formula  symmetry  case  functional  remark  result
La6CSb2  Fm-3m  (111) surface, 17.3 Å thin film  HSE06 hybrid DFT  -  E_vac − E_F 2.8 eV
Nb3Ga2C  P4_132  W_Nb center, substituted fraction x = 1/12  DFT (PBEsol)  -  theoretical E_LUMO − E_HOMO 0.000 eV
Mn2GeI6  P-31m  V_Mn^0 center, 27 atoms/cell  rVV10  not the ground state  total magnetization of the cell 23 μ_B; highest spin moment of any atom 4.403 μ_B
Ge2Bi2STe4  R3m  Bi_Ge^0 center (next to 3 S), 36 atoms/cell  r2SCAN meta-GGA  -  theoretical largest gap near E_F 0.529 eV; theoretical E_LUMO − E_HOMO 0.000 eV
cadmium diarsenide  P2_1/c  (001) surface, 8.2 Å thin film  HSEsol  doubtful: the cells may differ in a second way, such as a distortion that only some of them made, so their differences needn't come from the stated change  E_vac − E_CBM 3.9 eV
Cr2MoCo5  Cmmm  -  r2SCAN meta-GGA  -  Debye temperature (elastic) 567.2 K
TiBr2I  Amm2  O_i^0 center, 32-atom simulation cell, with respect to the elemental phases  SevenNet-l3i5 (machine-learned potential)  doubtful: it includes the strain energy of another functional's geometry  E_form -2.2 eV
YTe2  P4/nmm  (100) surface, 6.6 Å thin film  DFT (PBEsol)  -  E_vac − E_F 4.6 eV